Computed values

DFT-r2SCAN predicts that the (211) facet of CrNb4Si3 in I4/mcm has a vacuum work function of 3.68 eV.

DFT-r2SCAN predicts that the (001) surface of NbB3 in C2/c has a vacuum work function of 6.29 eV.

DFT-r2SCAN predicts that the (310) facet of N5Y4Zr in I4/m has a vacuum work function of 1.83 eV.

DFT-r2SCAN predicts that the (21-32) facet of Ir3Ni2Sr in P6/mmm (treated as non-magnetic) has a vacuum work function of 4.01 eV.

DFT-r2SCAN predicts that the (301) facet of B2Ti3 in P4/mbm has a vacuum work function of 3.71 eV.

r²SCAN+rVV10 gives the (02-21) facet of O2ScY in R-3m a vacuum work function of 2.85 eV.

DFT-r2SCAN predicts that the (041) facet of HfNTi2 in Cmmm has a vacuum work function of 2.83 eV.

DFT-r2SCAN predicts that the (011) surface of LaIn2 in Imma has a vacuum work function of 3.54 eV.

r²SCAN+rVV10 gives the (103) facet of AgSe3Sn2 in Immm a vacuum work function of 4.70 eV.

DFT-r2SCAN gives the (100) surface of Li4Ag4In in I4/mmm a vacuum work function of 3.24 eV.

r²SCAN+rVV10 gives the (010) facet of PuTe3 in Cmcm a vacuum work function of 5.04 eV.

DFT-r2SCAN predicts that the (10-10) facet of As2CrTi in P-3m1 has a vacuum work function of 5.04 eV.

DFT-r2SCAN gives the (120) facet of Ga5La2Zn3 in Ibam a vacuum work function of 3.83 eV.

DFT-r2SCAN gives the (100) facet of Cu4MgSb in F-43m a vacuum work function of 4.49 eV.

DFT-r2SCAN predicts that the (110) surface of Ba3Sn2 in P4/mbm has a vacuum work function of 2.25 eV.

DFT-r2SCAN gives the (041) surface of TmAuGa2 in Cmcm a vacuum work function of 3.97 eV.